formula	case	theory	remark	quadrupole coupling C_Q of ²H [MHz]	field-gradient asymmetry η
amorphous InGaZnO4	H atom (of a hydroxyl; nearest O at 0.991 and 1.83 Å; its O has In at 2.15 Å (which has 6 O), In at 2.25 Å (6 O), In at 2.51 Å (6 O)) at interstitial H (charge +1; as a hydroxyl; nearest metals In at 2.5 Å, In at 2.7 Å, Ga at 2.7 Å, Ga at 2.9 Å and In at 3.1 Å)	r2SCAN meta-GGA	such values missed their lab check, which had only other elements; a learned potential made the glass	0.220	0.06